{"compound": "cubic potassium hexabromoosmate", "system": "[001] axis strained uniaxially by +2%", "method": "PET-OMat-S (machine-learned potential)", "strain energy [meV atom⁻¹]": 0.422, "tension-positive uniaxial stress [GPa]": 0.202}
{"compound": "cubic ordered Sc₀.₇₅In₀.₂₅N", "space_group": "#215", "system": "-1% (111) biaxial strain", "method": "GGA-PBE", "unit cell dimension a [Å]": 4.911, "D_calc [g/cm³]": 4.287, "⟨dNN⟩ [Å]": 2.113, "minimum first-shell coordination distance d_min of N [Å]": 2.102, "longest N bond length in the first coordination shell [Å]": 2.195, "lattice strain perpendicular to the (111) planes [%]": 0.808}
{"compound": "trigonal ordered InP₀.₅As₀.₅", "space_group": "#156", "method": "GGA-PBEsol", "D_calc [g/cm³]": 5.201, "⟨dNN⟩ [Å]": 2.574, "unit cell dimension a [Å]": 4.230, "c-axis length [Å]": 20.74, "mean distance d_avg of the 4 nearest atoms from the In site [Å]": 2.591}
{"compound": "cubic titanium tungsten carbide (Ti₃WC₄)", "space_group": "#221", "system": "with the lattice vectors of V₃WC₄", "method": "GGA-PBEsol", "calculated VBM–CBM gap [eV]": 0.0}
{"compound": "tetragonal ZrHfSi₂O₈", "space_group": "#119", "method": "DFT-LDA", "calculated VBM–CBM gap [eV]": 4.4}
{"compound": "monoclinic indium gallium oxide (InGaO₃)", "space_group": "#8", "system": "[010] axis strained uniaxially by -3.6%", "method": "r²SCAN", "orientationally averaged effective hole mass (harmonic average) [m_e]": 3.857}
{"compound": "monoclinic yttrium scandium nitride (Y₂Sc₃N₅)", "space_group": "#12", "system": "+0.75% (001) biaxial strain", "method": "GGA-PBE", "unit cell dimension a [Å]": 11.05, "b [Å]": 3.322, "c-axis length [Å]": 8.087, "D_calc [g/cm³]": 4.928, "⟨dNN⟩ [Å]": 2.283, "minimum first-shell coordination distance d_min of Sc [Å]": 2.262}
{"compound": "hexagonal AlTi₆SiC₄", "space_group": "#187", "system": "[112̄0] axis strained uniaxially by -2%", "method": "GGA-PBE", "V/N [A^3/atom]": 12}
{"compound": "Fe2Co", "space_group": "R32", "system": "-2.25% biaxial strain in the (0001) plane, other dimensions held", "method": "PET-MAD-S 1.6 (machine-learned potential)", "strain energy [meV atom⁻¹]": 22.17, "mean in-plane stress σ∥ (positive = tensile) [GPa]": -16.90}
{"compound": "tetragonal strontium zirconium tin oxide (Sr₂ZrSnO₆)", "space_group": "#87", "system": "ε_biax = +1.5% in the (100) plane, all other strains zero", "method": "GGA-PBEsol", "remark": "doubtful", "orientationally averaged effective hole mass (harmonic average) [m_e]": 2.342, "strain energy [meV atom⁻¹]": 6.662}
{"compound": "α-mercury sulfide", "system": "ε_biax = -2.25% in the (101̄0) plane, all other strains zero", "method": "PBE+D3(BJ)", "⟨dNN⟩ [Å]": 2.417, "minimum first-shell coordination distance d_min of S [Å]": 2.416, "longest S bond length in the first coordination shell [Å]": 2.420}
{"compound": "Na2TeCl3Br3", "space_group": "R3m", "method": "DFT-LDA", "remark": "doubtful: it includes the strain energy of another functional's geometry", "formation enthalpy [eV atom⁻¹]": -1.1}